compound & symmetry & method & result \\
\hline
Ag6O2ClBr & Cmmm & PBEsol & computed band gap 0.0 eV \\
trigonal MgGa$_2$SnO$_6$ & P-3m1 & GW (G₀W₀@HSE06) & computed smallest direct gap 3.242 eV; median optical transition energy 12.56 eV \\